Calculated properties

Zr2TiSnN4Cl4 (Fmm2), sheet, 1 layer; PBE+D3(BJ); average nearest-neighbour interatomic distance: 2.202 angstrom; height difference Δz between the highest and lowest atoms: 5.583 angstrom; unit-cell edge length a: 6.979 angstrom; length of lattice vector b: 8.089 angstrom
Co₂PBr (P-6m2), (11-20) slab, thickness t = 4.8 Å; PBEsol; γ_surf: 0.75 J/m^2
Sn₈AuIn (C222); PBE (remark: doubtful: the cell and its end members may not have kept one structure); energy relative to the composition-weighted average of AuSn₄ and InSn₄ in their Ccce forms: -2.055 meV atom⁻¹
In2Ga2SSe3 (P3m1), Br substituting for S, 1 in 4; PBE+D3(BJ) (remark: doubtful: the moment doesn't fit the electron count, so bands are partly filled on this k-mesh); M_tot per cell: 0.669 Bohr magnetons; highest spin moment of any atom: 0.045 Bohr magnetons
Sn₂Si₂Ge₃C (R3m); r2SCAN; N(E) within ~0.4 eV of E_F: 0.099 states/eV per atom
TiHfSrBaO₆ (I-4); SevenNet-0 (machine-learned potential); highest Γ-point phonon frequency of the simulation cell: 784.3 cm-1
Sn₆Ge₃Si₅ (P1); PBEsol; N(E) within ~0.4 eV of E_F: 0.107 states/eV per atom
ScGa3Al2N6 (P3m1); PBE; polycrystalline shear modulus in the Voigt-Reuss-Hill approximation: 86.28 GPa; Young's modulus (Voigt–Reuss–Hill average): 221.3 GPa; c11: 307.7 GPa; c12: 109.2 GPa